Computed values

HSE06 hybrid DFT predicts that a (100) slab of intermetallic Ta5Mo2 [I4/mmm, tetragonal] (thickness t = 4.8 Å) (remark: doubtful: it includes the strain energy of another functional's geometry) has a γ_surf of 3.06 J/m².

HSE06 hybrid DFT gives Nb_Ti in Zr5Ti2N7 (zirconium titanium nitride) [I4/mmm, tetragonal] (Nb doping level: 10%) a near-Fermi-level density of states (DOS, window half-width ≈ 0.4 eV) of 0.316 states/eV per atom.

PET-MAD-S 1.6 (machine-learned potential) predicts that IrRhZn4Si2 (iridium rhodium zinc silicide) [P-6m2, hexagonal] has an elastic stiffness coefficient c44 of 49.13 GPa, a ν_H of 0.344, a longitudinal wave velocity of the polycrystalline aggregate of 4.887 km s⁻¹, a polycrystalline shear wave velocity of 2.384 km s⁻¹ and a θ_D from the mean sound velocity of 326.6 K.

r2SCAN+D3(BJ) gives In_Ge in clinopyroxene CaZnGe2O6 [C2/c, monoclinic] (1 of 8 replaced) a net μ_spin per cell of 1 μB and a maximum spin magnetic moment on a single atom of 0.381 μB.